Ni-for-Ti substitution at the TiSi2(311)/Si(111) interface, TiSi2 in the C54 phase (0.43×10¹⁴ per cm²) was studied in r2SCAN (remark: another sort of site lies lower; an idealized interface; this method failed its lab check), where its ΔΦ_Bn (doped − undoped) equals 0.01 eV.
Within HSE06, selenium substituting for arsenic at the Ag(110)/GaAs(110) interface (2.2×10¹⁴ per cm²) (remark: a lone dopant may differ; an idealized interface; the same calculation in r2SCAN failed its lab check on Si and Ge) is found to have a ΔΦ_Bn (doped − undoped) of -0.02 eV.